Simulation summary

CaNiAsN (P4/nmm) by DFT-r2SCAN → formation energy -0.8 eV per atom